crystal; symmetry; case; method; remark; result; experiment
Nb2WVS8; No. 25; neutral vanadium-on-Nb antisite (site 2 of 2), 24-atom cell; r2SCAN; -; "near-EF spin polarization -32.98 %; max. atomic spin moment ms 1.336 Bohr magnetons"; -
Ru2NiCuAl2; No. 99; -; r2SCAN; -; "unit-cell edge length a 2.952 Å; unit-cell parameter c 8.625 Å"; -
HfSn3S5Se3; No. 6; two-dimensional (2D) nanosheet, 2 layers; SCAN+rVV10; doubtful; electron affinity 5.71 eV; -
Ca2PtAu; No. 11; (110) surface plane, 10.2 Å film; HISS; -; WF 3.84 eV; -
Mo6CoAg; Pm-3; -; HSE12s; -; "N(E) within ~0.4 eV of EF 0.533 states/eV per atom; near-EF spin polarization 3.58 %; max. atomic spin moment ms 2.599 Bohr magnetons"; -
InAl4P3Sb2; No. 160; Sn_In center, 1 in 4; r²SCAN+SOC; -; ΔE_sub 1.51 eV; -
IrCo8; I4/mmm; (001) surface, 3.5 Å film; HSEsol; doubtful; "N(E) within ~0.2 eV of EF 0.351 states/eV per atom; near-EF spin polarization -27.90 %"; -
CaAg4P2; No. 65; -; MACE-MPA-0 (machine-learned potential); -; heat of formation -0.31 eV atom⁻¹; -
YCuSe2; No. 156; -; HSE06; -; "unit-cell edge length a 4.090 Å; unit-cell parameter c 6.450 Å; density 5.515 g/cm³; avg. NN distance rNN 2.540 Å; average distance between Cu and its 4 nearest neighbours 2.475 Å"; YCuSe2 (trigonal, P-3): density = 5.57 g/cm³ (X-ray)
Nb3Se4; No. 176; Rh_Nb center, 16.7% Rh; r2SCAN; -; "unit-cell edge length a 10.12 Å; unit-cell parameter c 3.490 Å; doped-site bond distance d_avg, averaged over the 8 nearest neighbours 2.693 Å; atomic volume change ΔΩ/Ω0 -0.850 %"; -
LiTlZnSe2; C2/m; -; SG4; doubtful; harmonic average of the effective mass of holes over crystal directions 0.861 m0; -
Y2Cu3Al2; No. 12; -; PET-MAD-S 1.6 (machine-learned potential); -; bulk modulus B 78 GPa; -
Ta4SnC2P; -; (11-20) film, about 8 Å thick (on the ordered crystal's own axes), with Si for the outermost Sn; HSE03; -; WF 4.21 eV; -
LaIrNi2; No. 160; (11-20) surface plane, 6.3 Å film; PET-OMat-S (machine-learned potential); -; γ_surf 1.50 J/m^2; -
Tl5Cl3Br2; No. 12; (010) surface plane, 8.8 Å film; vdW-DF2; -; electron affinity 3.03 eV; -
Ta15Ru; Pm-3m; -; TM; -; N(E) within ~0.4 eV of EF 1.180 states/eV per atom; -